{"compound": "rock-salt TiN", "system": "Na-for-Ti substitution (Na_{Ti}), 1/27 substitution", "method": "PET-OMat-S (machine-learned potential)", "substitutional energy [eV]": 3.12}
{"compound": "MgFe₂O₄", "space_group": "P2/m, #10", "system": "Cd-for-Fe substitution (Cd_{Fe}), 1/8 substitution", "method": "revPBE0", "theoretical widest gap in the density of states around EF [eV]": 2.105, "theoretical HOMO-LUMO energy gap ΔEHL [eV]": 2.105, "total magnetization of the cell [Bohr magnetons]": 4, "maximum site-projected spin moment [Bohr magnetons]": 4.034}
{"compound": "(100) HfPd₄In₃ surface", "space_group": "I4/mmm, #139", "system": "4.6-Å-thick slab", "method": "DFT (r2SCAN)", "theoretical bandgap energy [eV]": 0.00}
{"compound": "ordered Hf₀.₂₅Zr₀.₇₅Se₀.₂₅Te₁.₇₅", "space_group": "Pm, #6", "system": "neutral Te monovacancy (V_{Te}) (site 2 of 7), 24-atom cell, μi = μi(pure element)", "method": "r2SCAN+SOC", "remark": "doubtful: it includes the strain energy of another functional's geometry", "formation energy [eV]": 3.14}
{"compound": "SrCuGaN", "space_group": "P4/nmm", "system": "(100) surface, 11.2 Å film", "method": "OFR2", "remark": "doubtful: it includes the strain energy of another functional's geometry", "surface energy σ [J/m2]": 1.02}
{"compound": "FeGa₅", "space_group": "I4/mcm, #140", "system": "Si-for-Ga substitution (Si_{Ga}) (2-fold site), 1/20 substitution", "method": "PBEsol+DMFT", "largest screened d-shell local moment in the paramagnetic phase [Bohr magnetons]": 0.492, "instantaneous d-shell moment (maximum over sites) [Bohr magnetons]": 1.741}
{"compound": "ordered Cd₀.₂Hg₀.₆Zn₀.₂S", "space_group": "Cm, #8", "system": "neutral native Hg interstitial (Hgᵢ), 30-atom cell, μi = μi(pure element)", "method": "DFT (PBEsol)", "formation energy [eV]": 1.48}
{"compound": "FrCrSe₂", "system": "(112̄0)-oriented slab, ~8 Å thick, indexed on the ordered crystal's axes, outermost Fr replaced by Cs", "method": "hybrid DFT (HSE06)", "maximum site-projected spin moment [Bohr magnetons]": 3.248}
{"compound": "Cu₃VSe₂S₂", "space_group": "Cmm2, #35", "method": "AM05", "ΔHf [eV atom⁻¹]": -0.53}
{"compound": "MoAl₅", "space_group": "P6₃22, #182", "system": "Ti-for-Mo substitution (Ti_{Mo}), 1/6 substitution", "method": "hybrid DFT (HSE06)", "electronic DOS in a window of about ±0.4 eV centered on the Fermi energy [states/eV per atom]": 0.185}
{"compound": "RbBr2Cl", "space_group": "Cm", "method": "DFT (PBEsol)", "electron band mass [m_0]": 0.77}
{"compound": "MnAuO3", "space_group": "P21/m", "system": "(100) surface, 4.4 Å film", "method": "DFT (PBEsol)", "remark": "not the ground state", "surface energy σ [J/m2]": 0.50}
{"compound": "Zr₅C₄O", "space_group": "C2/m, #12", "system": "N-for-C substitution (N_{C}) (site 1 of 2), 1/12 substitution", "method": "DFT (r2SCAN)", "unit cell dimension a [Å]": 5.747, "b-axis lattice constant [Å]": 3.318, "lattice parameter c [Å]": 13.64, "mean dopant-site bond length (CN = 6) [Å]": 2.350, "per-atom volume change ΔV/V0 [%]": -0.551}
{"compound": "LaIr₂Ge₂", "space_group": "P4/nmm, #129", "system": "neutral Ge monovacancy (V_{Ge}) (5-fold site), 30-atom supercell", "method": "DFT (r2SCAN)", "average nearest-neighbor outward relaxation at the defect site [Å]": -0.015, "maximum host-atom displacement Δr_max [Å]": 0.257}
{"compound": "PdNiGe", "space_group": "P4/nmm, #129", "system": "Au-for-Ge substitution (Au_{Ge}), 1/8 substitution", "method": "MS-B86bl", "electronic DOS in a window of about ±0.4 eV centered on the Fermi energy [states/eV per atom]": 0.386}
{"compound": "BaCaB4F16", "space_group": "C2/m", "method": "DFT (r2SCAN)", "remark": "doubtful", "hole eff. mass (directional harmonic avg.) [m_0]": 4.583}
{"compound": "(100) Nb₂S surface", "space_group": "C2/m, #12", "system": "13.6-Å-thick slab", "method": "hybrid DFT (HSE06)", "theoretical bandgap energy [eV]": 0.00}
{"compound": "AgSn₂", "space_group": "I4/mmm, #139", "system": "Ga-for-Sn substitution (Ga_{Sn}), 1/18 substitution", "method": "DFT (PBEsol)", "remark": "doubtful: it relaxed to a cell whose proportions differ from the given one's by over 8%", "substitutional energy [eV]": 0.21}
{"compound": "MgCuP", "space_group": "F4̄3m, #216", "system": "neutral P monovacancy (V_{P}), 24-atom cell, μi = μi(pure element)", "method": "DFT (PBEsol)", "remark": "doubtful", "formation energy [eV]": 1.56}
{"compound": "InSnBi", "space_group": "I4mm", "method": "PET-OMat-S (machine-learned potential)", "ΔHf [eV atom⁻¹]": 0.04}
{"compound": "TiPd₄Au₃", "space_group": "I4/mmm, #139", "system": "neutral Au on the Ti site (Au_{Ti}), 32-atom supercell", "method": "hybrid DFT (HSE06)", "electronic DOS in a window of about ±0.4 eV centered on the Fermi energy [states/eV per atom]": 0.340}
{"compound": "(112̄0) Mn₄AuC₂As surface", "space_group": "P6̄m2, #187", "system": "4.4-Å-thick slab", "method": "DFT (PBEsol)", "WF [eV]": 4.69}
{"compound": "Ga₆PAs₃Sb₂", "space_group": "C222, #21", "system": "neutral Sb monovacancy (V_{Sb}), 24-atom supercell", "method": "TM", "remark": "doubtful: the moment doesn't fit the electron count, so bands are partly filled on this k-mesh", "total magnetization of the cell [Bohr magnetons]": 0.662, "maximum site-projected spin moment [Bohr magnetons]": 0.120}
{"compound": "Rb2NaIrBr6", "space_group": "P-3m1", "system": "(11-20) surface, 11.0 Å film", "method": "MS0", "theoretical bandgap energy [eV]": 1.88}